monoclinic NbNa7SiSe8 in P21
functional: DFT-r2SCAN
heat of formation: -1.15 eV per atom